Simulation summary

r2SCAN meta-GGA run on Ta3Ir4Ga (Pmmm) finished: calculated electronic band gap Eg with SOC included = 0.00 eV
HSE06 hybrid DFT run on Sn4Te3Se (Cmmm) finished: calculated electronic band gap Eg with SOC included = 0.00 eV
HSE06 hybrid DFT run on La5PTe5 (C2/m) finished: calculated electronic band gap Eg with SOC included = 0.00 eV
r2SCAN meta-GGA run on SnInPd (Fmmm) finished: calculated electronic band gap Eg with SOC included = 0.00 eV